DFT results

hybrid DFT (HSE06) gives Ba₂Cu₃AgO₄ (space group C2/m) a median optical transition energy E_med of 6.722 eV.